{"formula": "Ag₅Ga₂La", "sg": "#71", "xc": "r2SCAN", "states at the Fermi level [per eV per atom]": 0.39}